First-principles data

Calculations on a Si vacancy near the interface of HfO2/SiO2 on Si0.75Ge0.25(001) strained to Si (4.5 Å into the Si0.75Ge0.25 from interface 4, the lower (001) face of Si0.75Ge0.25 against SiO2, at a site bonded to 1 Ge + 3 Si) with HSE (remark: one site in one model; one charge is only metastable; includes a wider rearrangement of the stack; not converged with the cell's size; this method missed its lab check) yield a vertical level above valence band of Si0.75Ge0.25 (charge +1 to 0) of 0.18 eV, a relaxation energy after the vertical transition (charge +1 to 0) of 0.23 eV and a mass-weighted displacement ΔQ between the charge states (+1/0) of 8.2 amu^½ Å.

With HSE, we obtain for a silicon vacancy near the interface between SiO<sub>2</sub> and Si<sub>0.75</sub>Ge<sub>0.25</sub>(110) strained to the Si lattice (depth in Si<sub>0.75</sub>Ge<sub>0.25</sub> = 6.7 Å relative to interface 1, first-shell neighbours 2×Ge, 2×Si) (remark: one site in one model; this method missed its lab check) a vertical level above valence band of Si0.75Ge0.25 (charge -1 to -2) of 1.06 eV, a relaxation energy after the vertical transition (charge -1 to -2) of 0.25 eV, a vertical level above valence band of Si0.75Ge0.25 (charge -2 to -1) of 0.54 eV, a relaxation energy after the vertical transition (charge -2 to -1) of 0.28 eV and a mass-weighted displacement ΔQ between the charge states (-1/-2) of 5.6 amu^½ Å.